Calculated properties

AlMe3 adsorbed on bare Si(111), with adatoms and rest atoms (2×2), coverage 0.65 per nm², reacted: split into AlC2H6 (on Si) and CH3 (on Si), 1 Al-C bond opened by RPBE-D3//r2SCAN+rVV10 (remark: the same calculation in r2SCAN+rVV10 missed its lab check; counts from the monomer, though the vapour can be largely dimers; other products may be lower) -> ΔE_ads, reactive, from the gas phase (exothermic < 0) -2.16 eV
CO2 on the α-cristobalite SiO2(101) facet with 4.9 Si–CH3 moieties per nm², coverage 0.61 per nm², reacted: C2H3O2 (with CH3 from the surface, on Si) by RPBE-D3//r2SCAN+rVV10 (remark: not checked against measurements; other products may be lower) -> ΔE_ads, reactive, from the gas phase (exothermic < 0) -0.50 eV